{"compound": "Ta3Nb3W4Mo4", "space_group": "Amm2", "system": "Amm2 order with 50% unlike pairs", "method": "DFT-HSE06", "theoretical band-gap energy [eV]": 0.00}
{"compound": "K4NiPdS4", "space_group": "C2/m", "method": "DFT-HSE06", "theoretical band-gap energy [eV]": 2.33}